Computed values

According to r2SCAN, a self-trapped electron polaron in MgPdPt$_{2}$O$_{6}$ (space group Cmmm) (remark: no self-trapped carrier was found) has a polaron self-trapping energy of 0.00 eV.
At the r2SCAN level, hole self-trapping in AgBO$_{2}$ (space group Cc) (remark: no self-trapped carrier was found) shows a polaron self-trapping energy of 0.00 eV.
According to r2SCAN, a self-trapped electron polaron in BaSc$_{2}$Si$_{3}$O$_{10}$ (space group P2$_{1}$/m) has a polaron self-trapping energy of 0.98 eV, an energy level below the conduction band minimum of 2.15 eV, a strain energy of the distorted lattice of 1.17 eV and a hopping energy barrier E$_{hop}$ of 0.28 eV.
According to r2SCAN+rVV10, hole self-trapping in ScVTe$_{2}$O$_{8}$ (space group P2$_{1}$/c) has a polaron self-trapping energy of 0.57 eV, an energy level above the valence band maximum of 1.49 eV, a strain energy of the distorted lattice of 0.92 eV and a hopping energy barrier E$_{hop}$ of 0.15 eV.
According to r2SCAN+rVV10, a self-trapped electron in Sr3AlSb3 (space group Cmce) (remark: no self-trapped carrier was found) has a polaron self-trapping energy of 0.00 eV.
According to r2SCAN+rVV10, hole self-trapping in CuAu-I InAlAs$_{2}$ (remark: no self-trapped carrier was found) has a polaron self-trapping energy of 0.00 eV.
At the r2SCAN+rVV10 level, hole self-trapping in Cu$_{2}$In$_{2}$Te$_{3}$S (space group C2) (remark: no self-trapped carrier was found) shows a polaron self-trapping energy of 0.00 eV.
At the r2SCAN level, a self-trapped electron polaron in MgBeSe$_{2}$ (space group I-42d) (remark: no self-trapped carrier was found) shows a polaron self-trapping energy of 0.00 eV.
According to r2SCAN, a self-trapped hole in antifluorite Mg2Ge (space group Fm-3m) (remark: no self-trapped carrier was found) has a polaron self-trapping energy of 0.00 eV.
According to r2SCAN, hole self-trapping in triclinic Mg$_{2}$B$_{2}$O$_{5}$ has a polaron self-trapping energy of 1.12 eV, an energy level above the valence band maximum of 2.52 eV, a strain energy of the distorted lattice of 1.40 eV and a hopping energy barrier E$_{hop}$ of 0.32 eV.
At the r2SCAN level, a self-trapped electron polaron in CaPt$_{3}$O$_{6}$ (space group Cmmm) (remark: no self-trapped carrier was found) shows a polaron self-trapping energy of 0.00 eV.
According to r2SCAN+rVV10, hole self-trapping in Sc$_{2}$GeTe$_{4}$ (space group C2/m) (remark: no self-trapped carrier was found) has a polaron self-trapping energy of 0.00 eV.